Simulation summary

At the PBEsol level, a (1 0 0)-oriented TiVO4 surface (#51) (7.6 Å thin film) shows a density of states within about 0.2 eV of the Fermi energy of 0.346 states/eV per atom, a spin polarization near the Fermi level of 72.27 % and a maximum spin magnetic moment on a single atom of 0.862 μ_B.
At the PBEsol level, a (1 1 0)-oriented Hf5Rh4Cu surface (#123) (4.6 Å thin film) (remark: doubtful) shows a density of states within about 0.2 eV of the Fermi energy of 0.759 states/eV per atom.
According to LDA, the (001) surface of VIr2Al8 (Immm) (5.5 Å film) has a density of states within about 0.2 eV of the Fermi energy of 0.657 states/eV per atom.
At the r²SCAN+SOC level, the (001) surface of HfTi4N4 (I4/m) (4.2 Å film) (remark: doubtful) shows a density of states within about 0.2 eV of the Fermi energy of 0.458 states/eV per atom.
At the SCAN+rVV10 level, a (010)-oriented film of Zr3Pt3ZnAl2 (approximately 12 Å in thickness, {10-10}-oriented in the parent hexagonal frame, palladium in place of the outermost platinum) shows a density of states within about 0.2 eV of the Fermi energy of 0.649 states/eV per atom.
According to r2SCAN, FeCo2Ni2 (#160) has a density of states within about 0.2 eV of the Fermi energy of 0.954 states/eV per atom, a spin polarization near the Fermi level of -72.00 % and a maximum spin magnetic moment on a single atom of 2.859 μ_B.
According to BEEF-vdW, a (110)-oriented film of Sc2RuIr (~9 Å thick, outermost Ir replaced by Pt) has a density of states within about 0.2 eV of the Fermi energy of 0.676 states/eV per atom.
According to r2SCAN, a (100)-oriented film of PdAg4Sn (about 9 Å thick, orientation given in the ordered crystal's axes, with gold in place of the outermost silver) (remark: doubtful) has a density of states within about 0.2 eV of the Fermi energy of 0.248 states/eV per atom.
According to r²SCAN+rVV10, a (1 1 0)-oriented TiPd surface (#123) (9.9 Å thin film) has a density of states within about 0.2 eV of the Fermi energy of 1.462 states/eV per atom.
At the r2SCAN level, the (001) surface of V3W (Cmcm) (8.5 Å film) (remark: doubtful) shows a density of states within about 0.2 eV of the Fermi energy of 1.290 states/eV per atom.
At the HSE06 level, a (0 1 0)-oriented Hf6CoPd2 surface (#38) (13.7 Å thin film) shows a density of states within about 0.2 eV of the Fermi energy of 0.716 states/eV per atom.
According to r2SCAN, SmRh2Ge2 (#139) has a density of states within about 0.2 eV of the Fermi energy of 1.129 states/eV per atom, a spin polarization near the Fermi level of 70.86 % and a maximum spin magnetic moment on a single atom of 5.326 μ_B.